Simulation summary

Crystal; Case; Theory; Remark; Result
interstitial fluorine at the coincidence interface joining the (110) face of tetragonal MoSi2 to the tantalum-terminated (0001) face of TaN in the WC structure; one solute per 0.71 nm² of interface, lattice-matched at 4:9 surface cells with a 0.1° twist, mismatch strain of 2.8% and 2.5% taken up by TaN; PBEsol; "not checked against measurements; an idealized interface, with no sites tried inside the TaN"; segregation energy at the most stable site, relative to an interstitial site in bulk MoSi2 (negative = favourable) -3.99 eV
interstitial B at the metastable form of the coincidence interface of tetragonal MoSi2(110) with O-terminated α-quartz SiO2(0001); one solute atom per 1.59 nm², matched at 9:7 surface cells, rotated by 19°, SiO2 strained by 4.4% and 4%; RPBE; "not checked against measurements; an idealized interface, with no sites tried inside the SiO2; the partner has distorted; the clean interface may be only metastable"; segregation energy at the most stable site, relative to an interstitial site in bulk MoSi2 (negative = favourable) -2.15 eV
interstitial C at the coincidence interface of tetragonal MoSi2(110) with Ru(0001); one impurity atom per 1.24 nm², near-coincidence match of 7:19 surface cells, in-plane rotation 4.2°, misfit accommodated by straining the ruthenium 1.6% and 1.3%; PBEsol; "not checked against measurements; an idealized interface, with no sites tried inside the Ru"; segregation energy at the most stable site, relative to an interstitial site in bulk MoSi2 (negative = favourable) -3.49 eV
interstitial C at the coincidence interface of tetragonal MoSi2(110) with Ti(0001); one impurity atom per 0.71 nm², near-coincidence match of 4:9 surface cells, in-plane rotation 0.1°, misfit accommodated by straining the titanium 2.8% and 2.5%; PBEsol; "not checked against measurements; an idealized interface, with no sites tried inside the Ti"; segregation energy at the most stable site, relative to an interstitial site in bulk MoSi2 (negative = favourable) -5.14 eV
F interstitial at the (112)[1-10] symmetric tilt GB in C11b MoSi2; lowest-energy interstitial site, one solute atom per 0.82 nm²; r2SCAN; not checked against measurements; segregation energy relative to an interstitial site in bulk MoSi2 (negative = favourable) -3.12 eV